Computed values

PBEsol+DMFT run on Nb12MoW3 (I4/mmm), +0.5% biaxial strain in the (001) plane finished: calculated Eg = 0.00 eV
evGW0@r2SCAN run on Ca₂GeF₈ (C2/m) finished: calculated Eg = 10.80 eV